First-principles data

Q: What does r2SCAN+rVV10 give for ZnInAlTeSe3 (space group P1)?
A: The rms displacement at 298 K (Zn, a) is 0.121 Å, the rms displacement at 298 K (Zn, b) is 0.119 Å, the rms displacement at 298 K (Zn, c) is 0.122 Å, the rms displacement at 298 K (In, a) is 0.118 Å, the rms displacement at 298 K (In, b) is 0.118 Å and the rms displacement at 298 K (In, c) is 0.106 Å.

Q: What does r2SCAN+rVV10 give for HgC4N2H4Cl2 (space group C2/m)?
A: The rms displacement at 298 K (N, a) is 0.155 Å, the rms displacement at 298 K (N, b) is 0.139 Å, the rms displacement at 298 K (N, c) is 0.182 Å, the rms displacement at 298 K (H, a) is 0.191 Å, the rms displacement at 298 K (H, b) is 0.194 Å and the rms displacement at 298 K (H, c) is 0.302 Å.

Task: estimate the DFT (r2SCAN) result for KVO2(SeO4)·3H2O (space group P21).
Answer: rms displacement at 298 K (K, a) 0.140 Å, rms displacement at 298 K (K, b) 0.169 Å, rms displacement at 298 K (K, c) 0.147 Å, rms displacement at 298 K (V, a) 0.084 Å, rms displacement at 298 K (V, b) 0.108 Å and rms displacement at 298 K (V, c) 0.119 Å

Task: estimate the DFT (r2SCAN) result for RbSc(SeO3)2 (space group P63mc).
Answer: rms displacement at 298 K (O, c) 0.169 Å and rms displacement at 298 K (O, perpendicular to c) 0.128 Å